- isolated neutral Sr–Re atom pair, lowest electronic state found, unrestricted calculation: scalar-relativistic r²SCAN ⟨S²⟩ at 0.8 Å 0.75, ⟨S²⟩ at 0.9 Å 0.75, ⟨S²⟩ at 1 Å 0.75, ⟨S²⟩ at 1.1 Å 0.75, ⟨S²⟩ at 1.2 Å 0.75, ⟨S²⟩ at 1.3 Å 0.76